[LDA] Ba2 Ge1 Mg3 [R-3m, rhombohedral]: near-Fermi-level density of states (DOS, window half-width ≈ 0.2 eV) = 0.655 states/eV per atom
[r2SCAN] NiAs-type TiS, uniaxial strain ε = -2.4% along [1-100]: near-Fermi-level density of states (DOS, window half-width ≈ 0.2 eV) = 0.532 states/eV per atom, Fermi-surface average of vF = 2.785 10⁵ m/s, strain energy Es = 3.437 meV per atom, uniaxial tensile stress (negative in compression) = -3.806 GPa
[PBEsol] Si2 W1 Zr2 [P4/mbm, tetragonal]: near-Fermi-level density of states (DOS, window half-width ≈ 0.2 eV) = 0.334 states/eV per atom, Voigt–Reuss–Hill shear modulus = 121.3 GPa, Young's modulus (Voigt–Reuss–Hill average) = 298.2 GPa, elastic constant C11 = 349.6 GPa, elastic constant C12 = 119.0 GPa, elastic constant C13 = 117.2 GPa
[LAK] Au1 Ga1 Mg6 [I4/mmm, tetragonal]: near-Fermi-level density of states (DOS, window half-width ≈ 0.2 eV) = 0.317 states/eV per atom
[LDA] fluorite-type NiSi2, uniaxial strain ε = +1% along [110]: near-Fermi-level density of states (DOS, window half-width ≈ 0.2 eV) = 0.295 states/eV per atom, Fermi-surface average of vF = 6.718 10⁵ m/s
[HSE06] Ge2 Nb1 Ti1 [P2/m, monoclinic]: near-Fermi-level density of states (DOS, window half-width ≈ 0.2 eV) = 0.399 states/eV per atom, Fermi-surface average of vF = 5.011 10⁵ m/s
[PBEsol] C2 N3 Ta4 Ti1 [P3m1, trigonal]: near-Fermi-level density of states (DOS, window half-width ≈ 0.2 eV) = 0.503 states/eV per atom, spin polarization around the Fermi energy = 6.40 %, Voigt–Reuss–Hill shear modulus = 184.6 GPa, Young's modulus (Voigt–Reuss–Hill average) = 463.6 GPa, elastic constant C11 = 589.3 GPa, elastic constant C12 = 189.9 GPa
[r2SCAN] Cu3Au-type Ni3In, uniaxial strain ε = -2.4% along [001]: near-Fermi-level density of states (DOS, window half-width ≈ 0.2 eV) = 0.698 states/eV per atom, Fermi-surface average of vF = 2.919 10⁵ m/s, spin polarization around the Fermi energy = -63.94 %, largest single-site spin moment (m_max) = 0.371 μB, strain energy Es = 2.591 meV per atom, uniaxial tensile stress (negative in compression) = -2.728 GPa
[rev-vdW-DF2] Ag2 As1 S4 Zn1 [I-42m, tetragonal]: near-Fermi-level density of states (DOS, window half-width ≈ 0.2 eV) = 0.338 states/eV per atom
[HSE06] Al5 Ga1 Sn1 [P4/mmm, tetragonal]: near-Fermi-level density of states (DOS, window half-width ≈ 0.2 eV) = 0.331 states/eV per atom
[r2SCAN] Al1 Hf1 In1 Zr1 [P4mm, tetragonal], in the HfTiInAl lattice: near-Fermi-level density of states (DOS, window half-width ≈ 0.2 eV) = 0.632 states/eV per atom, Fermi-surface average of vF = 4.424 10⁵ m/s, intraband plasma frequency ωp (isotropic average) = 4.958 eV, ħω_p,ab = 5.716 eV, ħω_p,c = 2.898 eV, direction-averaged resistivity scaling figure of merit (ρ0λ) = 11.10 10⁻¹⁶ Ω m²
[MS-PBEl] C1 Ga1 W2 [P63/mmc, hexagonal], at p = 6 GPa: near-Fermi-level density of states (DOS, window half-width ≈ 0.2 eV) = 0.512 states/eV per atom
[HSE06] Ag2 Al3 Sr1 [P6/mmm, hexagonal]: near-Fermi-level density of states (DOS, window half-width ≈ 0.2 eV) = 0.254 states/eV per atom
[HSE06] Zr2HfN [Immm]: near-Fermi-level density of states (DOS, window half-width ≈ 0.2 eV) = 0.373 states/eV per atom, Fermi-surface average of vF = 4.874 10⁵ m/s
[PBEsol] L12 TiIr3, +1% equibiaxial strain in (001): near-Fermi-level density of states (DOS, window half-width ≈ 0.2 eV) = 0.671 states/eV per atom, Fermi-surface average of vF = 4.879 10⁵ m/s, strain energy Es = 3.903 meV per atom, ⟨σ∥⟩ (tension positive) = 4.537 GPa
[r2SCAN] Ca2 La1 Rh1 Sr1 [P4/mmm, tetragonal], in the SrCa2LaNi lattice: near-Fermi-level density of states (DOS, window half-width ≈ 0.2 eV) = 0.817 states/eV per atom, intraband plasma frequency ωp (isotropic average) = 2.849 eV, ħω_p,ab = 2.805 eV, ħω_p,c = 2.936 eV, direction-averaged resistivity scaling figure of merit (ρ0λ) = 22.45 10⁻¹⁶ Ω m², ab-plane ρ × λ = 23.30 10⁻¹⁶ Ω m²
[r2SCAN] Si6 V2 W1 [C222, orthorhombic]: near-Fermi-level density of states (DOS, window half-width ≈ 0.2 eV) = 0.421 states/eV per atom
[r2SCAN] TaCuAl [P-62m]: near-Fermi-level density of states (DOS, window half-width ≈ 0.2 eV) = 0.462 states/eV per atom
[HISS] rutile-type RuO2: near-Fermi-level density of states (DOS, window half-width ≈ 0.2 eV) = 0.108 states/eV per atom
[HSE06] white tin (Sn), +2.4% equibiaxial strain in (100): near-Fermi-level density of states (DOS, window half-width ≈ 0.2 eV) = 0.419 states/eV per atom, Fermi-surface average of vF = 14.06 10⁵ m/s
[LDA] Mo4VRu [P4/mmm]: near-Fermi-level density of states (DOS, window half-width ≈ 0.2 eV) = 0.969 states/eV per atom
[HSE06] Pb5Ge3Si2 [R3m]: near-Fermi-level density of states (DOS, window half-width ≈ 0.2 eV) = 0.322 states/eV per atom
[WC] Co1 Mn1 Ni1 Zn1 [F-43m, cubic]: near-Fermi-level density of states (DOS, window half-width ≈ 0.2 eV) = 0.499 states/eV per atom, Fermi-surface average of vF = 2.167 10⁵ m/s, spin polarization around the Fermi energy = 66.86 %, largest single-site spin moment (m_max) = 2.753 μB
[optB86b-vdW] Rh7 Ti1 [Fm-3m, cubic]: near-Fermi-level density of states (DOS, window half-width ≈ 0.2 eV) = 0.891 states/eV per atom